First-principles data

Calculations on Mg3Hf5O13 (P-1) with DFT-HSE06 yield a theoretical band gap Eg of 6.1 eV.

With DFT-r2SCAN, we obtain for RuIrTe4 (P21/c) a theoretical band gap Eg of 0.0 eV.

Calculations on Al6TeO12 (R-3) with DFT-HSE06 yield a theoretical band gap Eg of 5.5 eV.

Calculations on Mn8TaSi7N16 (I-4) with DFT-r2SCAN yield a theoretical band gap Eg of 0.2 eV.

With DD-r²SCANH with spin-orbit coupling, we obtain for CaPb3W4O16 (P-4) a theoretical band gap Eg of 5.0 eV.

With DFT-HSE06, we obtain for BiOSe (I4/mmm) a theoretical band gap Eg of 1.1 eV.

With DFT-r2SCAN, we obtain for CaO2 (Pa-3) a theoretical band gap Eg of 4.1 eV.

Calculations on MgAl2SiN4 (I-42m) with DFT-HSE06 yield a theoretical band gap Eg of 4.5 eV.